Q: What does DD-PBE0 on HSE06 geometries give for a complex of strontium at the lanthanum position and hafnium at the lanthanum position in A-type La2O3 (charge +1, spin 1/2, about C1 symmetry, nucleus: La with 7 O at 2.34 to 2.80 Å, 2.8 Å from the atom with the most spin) (remark: a lower, rearranged state exists)?
A: The atomic spin population (Voronoi partitioning) is -0.007 electrons.